Computed values

crystal & space group & method & highest magnetic moment on any atom [Bohr magnetons] & saturation magnetization [T] & magnitude of the spin polarisation P at the Fermi energy [%] & energy advantage of parallel spin alignment over the best alternative arrangement [meV per magnetic atom] \\
\hline
La$_{8}$Fe$_{4}$Ti$_{4}$SiAs$_{3}$N$_{12}$ & P4mm, tetragonal & r2SCAN & 2.92 & 0.02 & 57 & -179 \\